Calculated properties

At the DFT (r2SCAN) level, GaN (P63mc) with Hg on 6.25% of the Ga sites (2.7×10²¹ cm⁻³) (periodic array of neutral dopants, at the undoped r2SCAN lattice, no spin-orbit coupling) (remark: not checked against measurements) shows a shift of the conduction band minimum on doping, referenced to the host atomic cores of -0.081 eV, a spectral weight retained by the conduction band edge of 98 %, a projection of the CBM state onto Hg of 4.7 % and a minority-minus-majority spin splitting of the conduction band minimum (CBM) of 0.065 eV.